Compound & Symmetry & Case & Method & Result \\
\hline
Ba2NiWO6 & Fm-3m & - & r2SCAN+U & shear modulus 77 GPa; Young's modulus 196 GPa \\
(130) Hf3Ge surface & P4_2/n, No. 86 & - & r2SCAN & work function 3.7 eV \\
GaKSb4 & Pnma, No. 62 & temperature: 300 & r2SCAN+rVV10 & lattice thermal conductivity along c at 300 K by the Boltzmann equation in r2SCAN 0.69 W/(m K) \\
HfTeS & C2/m, No. 12 & - & Boltzmann transport with scattering in proportion to the density of states (r2SCAN's bands fitted to HSE06's, with spin-orbit coupling) & Seebeck coefficient with 10²⁰ electrons per cm³ at 300 K, with scattering in proportion to the density of states -167 μV/K; Seebeck coefficient with 10²⁰ holes per cm³ at 300 K, with scattering in proportion to the density of states 57 μV/K \\
BeZnGe2N4 & I-4, No. 82 & - & HSE06 & calculated band gap 3.8 eV \\
GaN & I432, No. 211 & - & r2SCAN & net moment 0.0 μB/atom \\
(102) ScGeO surface & P4/nmm, No. 129 & - & PBEsol & surface energy 1.0 J/m2 \\
VS & P63/mmc & temperature: 300 & r2SCAN+rVV10 & share of the heat-carrying phonons' scattering that is by four-phonon collisions at 300 K by the Boltzmann equation in r2SCAN 5.0 %; free path beyond which half of the heat is carried at 300 K by the Boltzmann equation in r2SCAN 67.8 nm \\
MgCu2O4 & P2/c, No. 13 & - & r2SCAN+U & net moment 0.0 μB/atom \\
Lu3O4F & C2/m, No. 12 & temperature: 300 & Boltzmann equation in r2SCAN & mean lattice thermal conductivity in r2SCAN at 300 K 2.11 W/(m K); mean width of the phonons, as a share of their frequency, in r2SCAN at 300 K 5.2 %; share of the lattice thermal conductivity that is tunnelling between modes at 300 K by the Boltzmann equation in r2SCAN 36.07 % \\
SnAgCu2P7 & P2_1, No. 4 & - & perturbation theory (r2SCAN) & electronic permittivity, as AMSET was given it 15.8 \\
(110) CuZrHf surface & Fmmm, No. 69 & - & r2SCAN & work function 3.2 eV \\